Calculations on the FrLiMgTe$_2$ (100) surface (I$\bar{4}$m2) (11.5 Å thick film) with BEEF-vdW (remark: doubtful: the cells may differ in a second way, such as a distortion that only some of them made, so their differences needn't come from the stated change) yield an electron affinity (EA) of 3.3 eV.
With HSE06, we obtain for the RbSnInCl$_6$ (11$\bar{2}$0) surface (P312) (7.0 Å thick film) an electron affinity (EA) of 2.9 eV.
With HSEsol, we obtain for the (0001) surface of Mg3V2O8 (R-3m) (13.7 Å film) an electron affinity (EA) of 5.1 eV.
Calculations on the ScIn$_2$N$_3$ (010) surface (Immm) (9.3 Å thick film) with r2SCAN+rVV10+SOC yield an electron affinity (EA) of 3.2 eV.
Calculations on the Pb$_2$SnSTe$_2$ (11$\bar{2}$0) surface (P$\bar{3}$m1) (4.4 Å thick film) with HSE06 yield an electron affinity (EA) of 3.2 eV.
With optB88-vdW, we obtain for the CaLaAsSe (11$\bar{2}$0) surface (R3m) (6.4 Å thick film) an electron affinity (EA) of 3.4 eV.
Calculations on the TlInF$_3$ (110) surface (C2/m) (8.4 Å thick film) with r2SCAN+SOC yield an electron affinity (EA) of 3.1 eV.
With vdW-DF-cx, we obtain for the NaAuSe$_2$ (010) surface (P2$_1$/c) (12.5 Å thick film) an electron affinity (EA) of 4.5 eV.
With HISS, we obtain for the (100) surface of Mg2Zn3S5 (I-4m2) (7.7 Å film) an electron affinity (EA) of 3.0 eV.
Calculations on the Y$_2$PdGe (010) surface (Amm2) (3.9 Å thick film) with WC yield an electron affinity (EA) of 1.4 eV.
With HISS, we obtain for a (101) film of RbIF (ca. 8 Å thick, in the ordered crystal's own setting, outermost Rb sites occupied by Cs) an electron affinity (EA) of 1.8 eV.
Calculations on the (010) surface of CuNbO3 (P-1) (18.0 Å film) with BEEF-vdW yield an electron affinity (EA) of 4.4 eV.
Calculations on a sheet of ScBiSb$_2$Se$_6$ (Cm) (layer count 2) with LDA (remark: doubtful) yield an electron affinity (EA) of 4.7 eV.
Calculations on the SrTlO$_2$Br (010) surface (P2$_1$/m) (6.5 Å thick film) with r2SCAN yield an electron affinity (EA) of 3.1 eV.
Calculations on a sheet of MoReS$_4$ (Cm) (layer count 2) with HSE03 (remark: doubtful) yield an electron affinity (EA) of 4.4 eV.
With LDA, we obtain for the Rb$_3$AuSn$_4$ (001) surface (Pmmn) (13.1 Å thick film) an electron affinity (EA) of 3.2 eV.
Calculations on the InAl$_2$B$_2$As$_5$ (11$\bar{2}$0) surface (R3m) (7.6 Å thick film) with HSE06 yield an electron affinity (EA) of 4.1 eV.
Calculations on the (100) surface of RbMoPO5Cl (P4/nmm) (12.9 Å film) with SOGGA yield an electron affinity (EA) of 4.4 eV.
Calculations on the Sc$_2$AlNbO$_7$ (010) surface (Cm) (13.3 Å thick film) with r2SCAN+rVV10 yield an electron affinity (EA) of 2.4 eV.
Calculations on the BaScTe$_3$ (001) surface (C2/m) (8.1 Å thick film) with TASK yield an electron affinity (EA) of 4.0 eV.
Calculations on the Cd$_3$STe$_2$ (100) surface (Imm2) (11.1 Å thick film) with SCAN yield an electron affinity (EA) of 4.0 eV.
With LDA+SOC, we obtain for a sheet of Hf$_3$S$_3$Se$_2$Te (R3) (layer count 2) an electron affinity (EA) of 5.2 eV.
With r2SCAN+D3(BJ)-ATM, we obtain for the Zn$_2$NI (001) surface (Pnma) (11.8 Å thick film) an electron affinity (EA) of 4.0 eV.
Calculations on the (110) surface of Tl2S2Te (Cmc21) (5.9 Å film) with mTASK yield an electron affinity (EA) of 1.7 eV.
Calculations on the K$_2$CdSnS$_4$ (100) surface (C2) (7.1 Å thick film) with LDA yield an electron affinity (EA) of 3.8 eV.
Calculations on the Al$_2$BP$_2$As (11$\bar{2}$0) surface (P3m1) (9.2 Å thick film) with PBEsol yield an electron affinity (EA) of 4.7 eV.
Calculations on a sheet of La2PbI2 (R-3m) (2 layers) with rVV10 yield an electron affinity (EA) of 4.2 eV.
With r2SCAN+rVV10, we obtain for the KGaSe$_2$ (001) surface (C2/c) (10.7 Å thick film) an electron affinity (EA) of 2.6 eV.
With r2SCAN+D3(BJ)-ATM, we obtain for the RbPO$_3$ (100) surface (P2$_1$/c) (11.9 Å thick film) an electron affinity (EA) of 0.7 eV.
Calculations on the CsGaBiH (11$\bar{2}$0) surface (P3m1) (11.3 Å thick film) with MGGAC yield an electron affinity (EA) of 2.3 eV.
With r2SCAN, we obtain for the (010) surface of Rb2LiAs (Cmcm) (16.4 Å film) an electron affinity (EA) of 2.2 eV.
With HSEsol, we obtain for the MgHg$_2$Se$_3$ (010) surface (Imm2) (12.9 Å thick film) an electron affinity (EA) of 4.7 eV.